[r²SCAN] MgZn2Ga3 (Cmmm): volume-normalised absorption cross-section of a small spherical particle in water over 400–700 nm = 4.0 μm²/μm³, volume-normalised absorption cross-section of a small spherical particle in water over 700–1350 nm = 1.5 μm²/μm³